{"formula": "aluminum nitride", "case": "Y–N complex (Y_Al–Nᵢ), charge +1, spin 1, about C1 symmetry, nucleus: N with 4 Al at 1.85 to 1.91 Å, 3.61 Å from the atom with the most spin", "xc": "hybrid DFT (HSE06)", "isotropic ¹⁴N hyperfine coupling a [MHz]": 3.01, "axial ¹⁴N hyperfine coupling b (A∥ = a + 2b) [MHz]": 0.88, "quadrupole coupling eQVzz/h of ¹⁴N [MHz]": -0.48, "field-gradient asymmetry η": 0.59, "net spin on the atom (in its Voronoi cell) [electrons]": 0.033, "net s spin on the atom (in its PAW sphere) [electrons]": 0.002}
{"formula": "wurtzite GaN", "sg": "P63mc", "case": "B on Ga's site next to Mg on Ga's site, charge 0, spin 1/2, about C1 symmetry, nucleus: N with 4 Ga at 1.94 to 1.96 Å, 2.97 Å from the atom with the most spin", "xc": "PBEsol on HSE06 geometries", "isotropic ¹⁴N hyperfine coupling a [MHz]": 2.91, "axial ¹⁴N hyperfine coupling b (A∥ = a + 2b) [MHz]": 3.13, "quadrupole coupling eQVzz/h of ¹⁴N [MHz]": 0.24, "net spin on the atom (in its Voronoi cell) [electrons]": 0.058}